Calculated properties

H-covered Si(110), reaction BCl3(g) + H* → BCl2* + HCl(g) (exchange with a surface group; the two bonds swap partners) at a surface Si atom, 1.25 nm² cell | rev-vdW-DF2//r2SCAN+rVV10 (remark: not checked against measurements) | E_ads before reaction (negative = bound) -0.28 eV | reaction energy after desorption of the gaseous product, relative to the separated reactants 0.79 eV | energy change from separated reactants to products still adsorbed on the surface 0.63 eV | energy cost of desorbing the gaseous product from the surface 0.15 eV
SiO₂(101) (α-cristobalite) with a surface hydroxyl density of 4.9 nm⁻² in the form of single silanols, etch step (*NH)(*O)2SiF + HF(g) → (*O)2SiF2···*NH2 (HF adding across the Si-N back bond; NH in place of one of the site's O neighbours), periodic surface cell, 1.63 nm² in area | rev-vdW-DF2//r2SCAN+rVV10 (remark: not checked against measurements) | E_ads before reaction (negative = bound) -0.44 eV | product energy with respect to the separated reactants -0.35 eV | minimum ΔE_rxn over the sites sampled (separated reactants → product) -0.45 eV